When the Mo_In-Al_In complex in bixbyite In2O3 (space group Ia-3) (charge +1, spin 1, on the In site with 6 O at a mean 2.18 Å and the In site with 6 O at a mean 2.19 Å, about C1 symmetry, nucleus: In with 6 O at 2.16 to 2.28 Å, 3.38 Å from the atom with the most spin) is calculated with PBEsol on HSE06 geometries (remark: not a gapped ground state in this method), the ¹¹⁵In nuclear quadrupole coupling constant is 174 MHz and the site spin magnetisation (Voronoi-cell integration) is 0.018 electrons.